Computed values

formula, symmetry, system, method, remark, γ_surf [J/m^2]
BeCd2ZnS4, R3m, "(11-20) surface, 9.6 Å film", r2SCAN, -, 0.30
YSeO3F, P21/m, "(010) surface, 3.5 Å film", r2SCAN+D3(BJ)-ATM, -, 0.66
CaNbO3(11-20) surface, "R3c, rhombohedral", slab thickness = 11.1 Å, r2SCAN+D3(BJ)-ATM, -, 1.47
Ti3GaC(1 1 0) surface, "C2/m, monoclinic", slab thickness = 5.9 Å, HSE06, doubtful: it includes the strain energy of another functional's geometry, 2.57
K2CuNbS4(1 0 0) surface, "Fddd, orthorhombic", slab thickness = 4.1 Å, r2SCAN, -, 1.09
ordered Mg0.5Cd0.5S(1 0 0) surface, "P-4m2, tetragonal", slab thickness = 6.1 Å, HSE06, -, 0.53
La2Pd6B(0001) surface, "R-3m, rhombohedral", slab thickness = 20.5 Å, PBEsol, -, 1.02
Hf5C4N(0 0 1) surface, "I4/m, tetragonal", slab thickness = 9.2 Å, r2SCAN, -, 1.84
Mg2ZnSSe2(1 0 0) surface, "Cmc21, orthorhombic", slab thickness = 18.5 Å, r2SCAN, -, 0.54
Pb5CdS6(0 1 0) surface, "C2/m, monoclinic", slab thickness = 12.3 Å, SCAN, doubtful: it includes the strain energy of another functional's geometry, 0.40
Ba2MgAsSb(1 0 0) surface, "Cmc21, orthorhombic", slab thickness = 4.7 Å, HSE06, -, 0.51
Sr2Ag2ZrS5(0 1 0) surface, "C2/m, monoclinic", slab thickness = 5.8 Å, PET-MAD-S 1.6 (machine-learned potential), -, 0.88
LaRuNAs(1 0 0) surface, "P4/nmm, tetragonal", slab thickness = 6.1 Å, r2SCAN+SOC, doubtful: it includes the strain energy of another functional's geometry, 1.47
Y4SiAs2Se(1 0 0) surface, "I-4m2, tetragonal", slab thickness = 5.7 Å, HSE06, doubtful: it includes the strain energy of another functional's geometry, 0.69
WRu3, I4/mmm, "(100) surface, 3.8 Å film", PBEsol, -, 3.44
MgLaPd2Zn, I-4m2, "(100) surface, 8.0 Å film", SOGGA, doubtful: it includes the strain energy of another functional's geometry, 1.22